{"compound": "θ-alumina", "space_group": "C2/m", "system": "nickel at an interstitial site (Ni_i), in the most stable geometry along its diffusion pathway", "method": "r²SCAN", "remark": "a rival form or path lies close; the supercell may bias an open shell's anisotropy; not checked against measurements", "lowest principal value of the elastic dipole (positive if it expands the crystal) (charge +2, Fermi level at the valence band top) [eV]": 1.9, "middle principal value of the elastic dipole (positive if it expands the crystal) (charge +2, Fermi level at the valence band top) [eV]": 15.7, "highest principal value of the elastic dipole (positive if it expands the crystal) (charge +2, Fermi level at the valence band top) [eV]": 29.1}